amorphous oxide with a metal composition of In:Ga:Zn = 4:2:3, O atom (bonded to 1 In, 2 Ga and 1 Zn; 3.46 Å from the defect) at interstitial H (charge -1; as a hydroxyl; nearest metals Zn at 2.5 Å, In at 2.7 Å, In at 2.7 Å, In at 2.9 Å and Ga at 3.1 Å); HSE06 on r²SCAN geometries (remark: such values missed their lab check; a learned potential made the glass; it may ionize in a larger cell; metals trap two of the electrons, and in HSE06 such forms are almost never as stable as charge +1; the sign means little, as η is near 1); C_Q (e²qQ/h) of ¹⁷O: -2.13 MHz
GaAs (space group F-43m), in compression along [110], other stresses relaxed; DFT-r2SCAN; small-strain Young's modulus: 121 GPa
otherwise H-terminated Si(110), reaction C2H2(g) → C2H2* (addition to dangling bonds; one C atom bonds to each site) at two top atoms that surface each other across a trough (bare Ge and bare Ge), periodic surface cell, 1.25 nm²; r²SCAN+rVV10; length of the shorter of the two newly formed C–Ge bonds in the product: 1.97 Å; R_C–Ge (product, longer of two bonds formed): 1.97 Å
N on O's site in amorphous In-Ga oxide (In:Ga = 1:2), at an O site originally bonded to Ga at 1.87 Å, Ga at 1.88 Å, Ga at 2.04 Å, Fermi level at the conduction band minimum, against ½N2 and ½O2; DFT-HSE06 (remark: a learned potential made the glass; not checked against measurements, and a related check on crystals missed; one site in one model); E_form, charge state +1: 5.18 eV; E_form, charge state -1: 3.51 eV
initially bare Mo(110), after adsorbing 3.6 H per nm², removal of one surface atom as Mo(g), 0.84 nm² cell; rev-vdW-DF2//r²SCAN+rVV10 (remark: not checked against measurements; an upper bound); ΔE_rem (minimum over sites found, any ligands supplied by the surface): 8.17 eV
scission of surface-bound SiCl(CH3)2 into surface-bound SiClCH3 and CH3 on Ni(111); harmonic transition-state theory on rev-vdW-DF2 (remark: this method missed its lab check on barriers); log10 k_fwd (s⁻¹) at 200 °C: 7.2; log10 k_fwd (s⁻¹) at 300 °C: 8.1; log10 k_fwd (s⁻¹) at 400 °C: 8.7; log10(k_rev/s⁻¹) at 300 °C, per site at unit coverages: 6.9
SiHCl3 adsorbed on Si-terminated tetragonal MoSi2(112) precovered with 16.9 F per nm², 1.24 nm² cell; RPBE//rev-vdW-DF2 (remark: the same calculation in rev-vdW-DF2 missed its lab check on clean surfaces; the surface itself rearranges; may include a further rebuilding of the surface); Ead (negative = bound): 0.20 eV; coverage-induced change in adsorption energy from the clean surface (positive if weaker): -0.03 eV
the gas-phase protolysis GeCl4 + HCOOH → GeCl3OCHO + HCl; PW6B95-D3(BJ)//ωB97X-D3(BJ) (remark: the same calculation in ωB97M-V missed its lab check on activation energies); enthalpy barrier at 298 K with respect to the free reactants on the singlet potential energy surface: 74.8 kJ mol⁻¹
C2H4⁺ formation by elimination of neutral WCl5 from gas-phase WCl5(C2H4)⁺; ωB97M-V//ωB97X-D3(BJ) (remark: not checked against measurements; far from the other functionals); ΔE_diss(0 K): 1.99 eV
gaseous C20H34Ge2N4 (SMILES CC[N]1[Ge][N](CC)c2cc3c(cc21)[N](CC(C)(C)C)[Ge][N]3CC(C)(C)C), from the crystal with space group P21/c, 4 formula units per primitive cell; rev-vdW-DF2; net dipole moment: 0.70 D; mean Ge–N bond distance: 1.886 Å
beta-trisilicon tetranitride, point defect S_N, on N bonded to 3 Si at 1.74 Å on average, magnetization 0 μB per cell at charge -1 and 1 μB per cell at charge -2, not the lowest-energy form at charge -1; DD-r²SCAN (remark: it has rearranged away from the named sites; one charge is never the lowest (negative U); such values missed their lab check); photoluminescence linewidth at 0 K for recombination of a conduction-band electron with the defect in charge state -1: 0.50 eV; PL FWHM (0 K, hole capture, initial charge -2): 0.50 eV
reaction IrF2(g) + e⁻ → IrF(g) + F⁻(g); r²SCAN-D4//ωB97X-D3(BJ) (remark: not checked against measurements); reaction threshold energy from thermochemistry at 0 K: 1.48 eV
gaseous (CH3)2NCH2C(CH3)OH; ωB97M-V//ωB97X-D3(BJ) (remark: not checked against measurements; the ion is at best metastable); adiabatic electron affinity (EA_a): -0.08 eV
the reaction Ir(EtCp)(cod)* + O* → Ir(cyclo[C(CHCH3)CHCHCHCH])(cod)* + OH* on Ir(111) precovered with 5.0 O per nm², 1.61 nm² cell, cod: 1,5-cyclooctadiene; r²SCAN+rVV10//rev-vdW-DF2 (remark: the same calculation in rev-vdW-DF2 missed its lab check on clean surfaces' barriers); activation barrier with respect to the separately adsorbed reactants: 1.21 eV
CH3F* → CH3* + F* on the Si-terminated TaSi2(10-12) surface; RPBE//rev-vdW-DF2 (remark: not checked against measurements); reaction energy for separately adsorbed reactants and products: -1.83 eV
reaction AuCl(PF3)(g) + e⁻ → Au(PF3)(g) + Cl⁻(g); PBE0-D3(BJ)//ωB97X-D3(BJ) (remark: not checked against measurements); reaction threshold energy from thermochemistry at 0 K: 0.98 eV
W_2/SiO2(101) (α-cristobalite, 4.9 NH2 nm⁻²), most favorable adsorption geometry found, cluster unreacted with the surface; DFT-PBEsol (remark: the same calculation in r2SCAN+rVV10 missed its lab check; rests on an intact structure that is metastable against reacting with the surface; the surface is metastable, as it has a lower form; the flat form isn't level); ΔE per atom relative to bulk metal: 5.41 eV; Eb/n relative to isolated gas-phase atoms (positive = bound): 3.73 eV
V_O defect in amorphous In2O3, 180-atom model no. 7, EF = E_CBM, chemical potential from ½O2; DD-PBE0 (remark: a learned potential made the glass; not checked against measurements); formation energy of the most favorable site in the +2 charge state: 1.63 eV; formation energy of the most favorable site in the 0 charge state: 1.87 eV
indium gallium zinc oxide (space group P2/m), v_Ga–Hf_In complex, cation-ordered structure, lowest-energy configuration for each charge state; HSEsol (remark: not checked against measurements); relaxation volume for q = -2, EF at the VBM: 1.2 Å3; relaxation volume of the defect with charge -2, electron chemical potential at the CBM: -6.1 Å3; dE_f/dε_∥ ((001) biaxial strain, tension positive, charge state -2, EF = E_VBM): -235 meV/%; dE^f/dε under [100] uniaxial tension, charge state -2, EF = EV: -32 meV/%
InP(100)-(2×2), ending in P dimers with one H each, band of the bend of PH bonded to two In and P (the higher in wavenumber of 2 such; 4 modes per cell), supercell cross-section 1.4 nm²; r²SCAN+rVV10; intensity-weighted ⟨ν̃_harm⟩: 752 1/cm; ω_harm (D in place of H): 542 1/cm
amorphous Al2O3 with 7.2 OH/nm², reaction O-H* + Ru(tmm)(CO)3 → O-Ru(CO)3(tmm·H)* (Ru(tmm)(CO)3 = tricarbonyl(trimethylenemethane)ruthenium) at a full inhibitor layer of acetylacetone (enol) (bound by Hacac + OH* → C5H7O2* + H2O; 3.6 per nm²), less one molecule per cell,, lateral cell area 1.11 nm², under 10 Pa of gas; transition-state theory on ωB97M-V//r²SCAN+rVV10 (remark: not checked against measurements; an unconfirmed saddle; one patch of a glass that a learned potential made; the slab has a lower form; with estimated vibrations); Arrhenius activation energy at 250 °C, relative to the adsorbed state: 1.84 eV; log10 of the rate constant from the adsorbed state in s⁻¹ at 250 °C: -5.8; log kb (base 10, backward reaction, s⁻¹) at 250 °C: 1.4; log10(forward TOF / s⁻¹) at 250 °C, without the back reaction: -15.2
Cu (111), bare, tricarbonyl(2,3-dimethylbutadiene)ruthenium adsorbed on a full inhibitor layer of acetylacetone (enol) (bound by Hacac → C5H7O2* + ½ H2; 2.7 per nm²), simulation cell cross-section 1.48 nm²; transition-state theory on r²SCAN+rVV10 (remark: not checked against measurements; the inhibitors move aside, over an unknown barrier; with estimated vibrations); decadic logarithm of the molecular desorption rate constant in s⁻¹ at 150 °C: 12.5
gaseous GeMeI3, name: triiodo(methyl)germane; r²SCAN-D4//ωB97X-D3(BJ) (remark: not checked against measurements; probably a little low, as the bonds to iodine come out too short); vertical first electron affinity: 1.03 eV; vertical photodetachment energy of the anion: 2.79 eV
yttrium aluminum garnet (Y3Al5O12), point defect W_Al, Wyckoff 16a site with 6 O neighbours, mean distance 1.92 Å, chemical potentials set to the elemental phases; DFT-HSE06 (remark: a hybrid suits this metal reservoir poorly; not checked against measurements); formation energy ΔEf with the Fermi level at the center of the bandgap: 4.20 eV; q minimizing the formation energy E_f(q) at EF = Eg/2 above the VBM: 2 e; formation energy at the VBM for charge state +3: -4.57 eV; formation energy at the VBM for charge state +2: -2.09 eV; formation energy at the VBM for charge state +1: 1.30 eV; formation energy at the VBM for charge state 0: 5.66 eV